According to LAK on r2SCAN geometries, an In atom (bonded to 5 O; 3.46 Å from the defect) at an O vacancy holding two H (charge 0; as two H on metals; the missing O was bonded to 3 In; nearest metals In at 2.0 Å, In at 2.2 Å, In at 2.5 Å, Zn at 2.6 Å and In at 3.6 Å) in amorphous In-Ga-Zn oxide (In:Ga:Zn = 3:1:1) (remark: such values missed their lab check, which had only other elements; a learned potential made the glass) has a quadrupole coupling C_Q of ¹¹⁵In of -306 MHz.

At the scalar-relativistic MP2 level, a neutral Al atom interacting with a neutral Cd atom in vacuum (lowest electronic state found, relative to the separated-atom limit) (remark: not checked against measurements) shows an interaction energy (0.5 Å apart) of 1181.0 eV, an interaction energy (0.6 Å apart) of 677.8 eV, an interaction energy (0.7 Å apart) of 417.2 eV, an interaction energy (0.8 Å apart) of 268.2 eV, an interaction energy (0.9 Å apart) of 168.4 eV and an interaction energy (1 Å apart) of 105.0 eV.

At the optB88-vdW//rev-vdW-DF2 level, HCl* + * → Cl* + H* on Al/Sc-terminated Al₃Sc(111), with * a surface site (remark: not checked against measurements) shows a reaction energy (each species adsorbed separately) of -1.87 eV.

At the RPBE//rev-vdW-DF2 level, scission of surface-bound RhCl(CO) into surface-bound RhCl and CO on Rh(111) predosed with O to 7.9 atoms/nm² (slab area 1.01 × 10⁻¹⁴ cm² per cell) (remark: the barrier may be too high, as the path starts above the reactants' lowest state; the layer rearranges into a higher form than its reference, and a lower one may exist; the search may have missed a lower arrangement of the layer) shows an energy of the transition state less that on the clean surface, both relative to the gas of 2.34 eV.

At the optB88-vdW//r2SCAN+rVV10 level, the reaction SiMe3(NMe2) → C5H14NSi* + H* (by C-H scission; SiMe3(NMe2) = (dimethylamino)trimethylsilane) on clean (111) surface of platinum (1.07 nm² of surface per supercell) (remark: r2SCAN+rVV10 missed its lab check on barriers; its electronic state is in doubt) shows an activation barrier (from the adsorbed state) of 0.73 eV and a transition-state energy (relative to the separated reactants) of -0.58 eV.

At the DD-RSH-CAM level, interstitial Al in trigonal Te (P3121) (remark: a lower state may be missing; a further charge may be stable; this method missed its lab check) shows a lowest stable charge of 0.00 e.

At the r2SCAN+rVV10 level, the reaction RuO4 → RuO4* (in which the surface's Si-N bond parts) at a full inhibitor layer of CF3COOH (bound by CF3COOH + NH2* → C2O2F3* + NH3; 3.4 per nm²), less one molecule per cell, on non-crystalline Si₃N₄ with 4.3 surface NH₂ and 4.3 surface NH per square nanometer (1.16 nm² of surface per supercell) (remark: not checked against measurements; a lower path may exist; a structure isn't fully relaxed; from a constrained structure, not a true saddle; its edge-sharing tetrahedra may be unusually reactive; one patch of a glass that a learned potential made; the slab has a lower form) shows a transition-state energy (relative to the separated reactants) of 4.01 eV, an activation barrier (from the adsorbed state) of 4.62 eV and a shift of the transition-state energy by the inhibitor (inhibited less uninhibited surface, each at its best site) of 3.60 eV.

At the PBE0-D3(BJ)//ωB97X-D3(BJ) level, the gas-phase reaction SiCl(CH3)3 + Si(OCH3)(OSiH3)3 → Si(CH3)3(OSi(OSiH3)3) + CH3Cl (second reactant: a molecular model of a methoxy group; surface modeled: silica) (remark: not checked against measurements) shows a reaction enthalpy at 298 K of -40.2 kJ/mol.